Simulation summary

Al5In3N8 in Cm, monoclinic, neutral vacancy on the In sublattice (site 3 of 3), 48-atom cell, from the pure elements by DFT-HSE06 (remark: doubtful: it includes the strain energy of another functional's geometry) → E_form 6.25 eV
Ga7InSe7Te in P3m1, trigonal, neutral In on the Ga site (site 4 of 7), 48-atom cell, from the pure elements by rVV10 → E_form 0.20 eV